Calculated properties

| formula | space group | theory | remark | result |
|---|---|---|---|---|
| Zr$_{3}$Ti$_{3}$Sn$_{2}$Ge | P$\bar{6}$2m, #189 | r2SCAN | - | DOS near E$_{F}$ (about ±0.2 eV) 0.519 states/eV per atom |
| Zr$_{2}$CoNiPb$_{2}$ | P$\bar{4}$m2, #115 | optB88-vdW | - | average volume per atom 20.2 Å^3/atom |
| Mn$_{6}$NiBi$_{2}$ | P$\bar{6}$2m, #189 | PBEsol | not the ground state | DOS near E$_{F}$ (about ±0.2 eV) 0.952 states/eV per atom; degree of spin polarisation around E$_{F}$ -40.23 %; G$_{Hill}$ 23.42 GPa; VRH-averaged elastic modulus E 62.90 GPa; c$_{11}$ 105.6 GPa; c$_{12}$ 69.20 GPa |
| Ta$_{2}$Nb$_{3}$Pt | Cmmm, #65 | r2SCAN+rVV10 | - | average volume per atom 17.3 Å^3/atom |